With r2SCAN+rVV10 with HSE06 band edges, we obtain for a R-3m RbHoS2(0001)/P6/mmm Li3N(10-10) heterostructure (remark: 4f levels left out) a valence offset (film less substrate) of 0.06 eV and a conduction offset (film less substrate) of 1.21 eV.